Calculated properties

| compound | symmetry | system | theory | calculated smallest direct gap [eV] |
|---|---|---|---|---|
| AlGeTe₃ | P3̄1m | - | evGW0@r²SCAN | 1.835 |
| C5N4 | R3c | - | HSE06+D3(BJ) | 7.561 |
| Ga7AlTe2Se6 | P3m1 | at 6 GPa | HSE06+D3 | 1.755 |
| KSbI₄ | C2/m | - | HSE06+D3 | 2.244 |